Calculated properties

Formula & Space group & System & Functional & Result & measured \\
\hline
1T-PdSe2 & - & under an applied pressure of 4 GPa & r²SCAN+D3(BJ) & theoretical band gap 0.00 eV & PdSe2 (Pbca) at ambient pressure: band gap = 0.4 eV (thermal gap) \\
AcBLi2SSe3 & No. 8 & - & r2SCAN & lowest optical phonon at the zone centre (negative if imaginary) 80.60 cm⁻¹; mean electronic relative permittivity 5.807; long-wavelength refractive index (mean over directions) 2.410 & - \\
AgBr6Fr2Lu & No. 225 & - & rVV10 & hole mass (harmonic mean over directions) 0.657 m_e & - \\
CaAgSeI & R-3m & - & HSE06+D3 & volume 29.6 Å³/atom & - \\
AlCuNbNi & No. 216 & - & LDA & bulk modulus 198 GPa & - \\
Hf2S & No. 194 & -1.2% strain applied along the [11-20] axis & PBEsol & theoretical band gap 0.00 eV & - \\
B2ScTa & No. 38 & - & SevenNet-l3i5 (machine-learned potential) & volume 12.3 Å³/atom & - \\
Al3InSb4 & No. 215 & - & HSE06 & theoretical smallest direct gap 1.522 eV & - \\